DFT results

a fit to the RPA's screening (on r²SCAN's bands) predicts that CdTe (P6_422) has a range-separation parameter of the model dielectric function of 1.17 Å⁻¹. G0W0 with the Bethe-Salpeter equation (from r²SCAN) gives TiV2MoO10 (P2_1) (remark: estimated for the indirect exciton, with the direct one at 2.85 eV) a calculated optical energy gap from BSE on top of G0W0 of 2.72 eV. r²SCAN+rVV10 predicts that Zr2TiC2 (P-3m1) has a density ρ of 5.89 g/cm3, a ΔE vs. competing phases of 107 meV atom⁻¹, an E_coh of 7.26 eV/atom and a density of states at the Fermi energy of 0.45 per eV per atom. r2SCAN meta-GGA gives GeTa2V7S18 (P-3m1) a mean atomic volume of 21 Å³/atom. r2SCAN meta-GGA predicts that Mn3Pd5CuPb (Pmm2) has a calculated band-gap energy of 0.0 eV. vdW-DF3-opt2 gives Pd2S3 (Pmmn) a calculated band-gap energy of 0.0 eV. r2SCAN meta-GGA predicts that In3SbO6 (R-3) has a mean atomic volume of 15 Å³/atom. HSE06 hybrid DFT predicts that Li2CuI3 (Cmc21) has a calculated minimum vertical gap between the valence and conduction bands of 4.11 eV, a density ρ of 4.06 g/cm3 and a ΔE vs. competing phases of 6 meV atom⁻¹. r2SCAN meta-GGA gives a neutral missing Al atom in Ca7CuAl17Se32 (P1) (under aluminum-rich conditions) an energy of formation of 0.0 eV. r²SCAN+rVV10 gives a (001)-oriented surface of Ba2Sb (I4/mmm) an E_vac − EF of 1.6 eV. In the lab, Ta2O5 (phase not stated) shows a band gap of 3.85 eV (crystalline). HSE06 hybrid DFT predicts that Ta2O5 (Pmmn) has a calculated band-gap energy of 3.8 eV. r2SCAN meta-GGA predicts that a (10-11)-oriented surface of Mn9Pd10Ge8 (R3) has a γ_surf of 1.1 J m⁻². HSE06 hybrid DFT predicts that CsGa3Te4 (Cmmm) has a calculated band-gap energy of 1.6 eV. r2SCAN meta-GGA gives a (02-21)-oriented surface of Ir4SiTe7 (R3) a γ_surf of 0.7 J m⁻². DFT (PBEsol) predicts that Zr7N8 (Fm-3m) has an E_form of -1.8 eV/atom. r2SCAN meta-GGA gives BaLaHf2N4 (P4/nmm) a net magnetic moment μ of 0.0 μ_B/atom. r2SCAN meta-GGA gives a (111)-oriented surface of MnGaGe (P4/nmm) an E_vac − EF of 4.3 eV. r²SCAN+rVV10 predicts that YTa3W2MoS12 (P2_1/m) (NSP calculation) has an E_form of -1.3 eV/atom. HSE06 hybrid DFT predicts that Li3CuCl4 (Pmn2_1) has a calculated band-gap energy of 4.7 eV. r²SCAN+U+rVV10 predicts that the (001) surface of VO(HCO2)2 (P4212) has a γ_surf of 0.2 J m⁻². r²SCAN+U gives Ba7Bi7O18 (P-1) an E_form of -2.1 eV/atom. r2SCAN meta-GGA gives BaSc4Ir3Cu (P4/nmm) a mean atomic volume of 21 Å³/atom. HSE06 hybrid DFT gives Ba3Ge2Si2Se (Pnma) a calculated minimum vertical gap between the valence and conduction bands of 1.76 eV and a calculated band gap including spin-orbit coupling of 1.70 eV. r2SCAN meta-GGA gives Fe2Co3Ga (P-3m1) a maximum local magnetic moment of 3.00 μ_B, a magnetization of 1.70 T, a magnitude of the spin polarisation P at the Fermi energy of 65 % and an energy gain of the FM state over the most stable alternative spin configuration of 116 meV per magnetic atom. r2SCAN meta-GGA predicts that a (110)-oriented surface of NaYPd6B (F-43m) has a γ_surf of 1.6 J m⁻². r2SCAN meta-GGA gives Cs5Cd4As2Te2Br3 (P4/mmm) a shear modulus G of 10 GPa and a Young's modulus of 26 GPa. r2SCAN meta-GGA predicts that a (10-1)-oriented surface of Nb2VS4 (P2_1/m) has a γ_surf of 0.8 J m⁻². DFT-LDA gives Zr5ZnGe3 (P6_3/mcm) a shear modulus G of 80 GPa and a Young's modulus of 202 GPa. r2SCAN meta-GGA gives a (103)-oriented surface of MnFe3Al4 (P4/mmm) a γ_surf of 1.7 J m⁻². r²SCAN+rVV10 gives a (111)-oriented surface of Hf2Zr4AgHg (Pmmm) an E_vac − EF of 3.6 eV. r2SCAN meta-GGA predicts that TbIr3B2 (P6/mmm) has a shear modulus G of 135 GPa and a Young's modulus of 346 GPa. HSE06 hybrid DFT gives Ti7Sn16SeO48 (Cmmm) a calculated band-gap energy of 2.7 eV.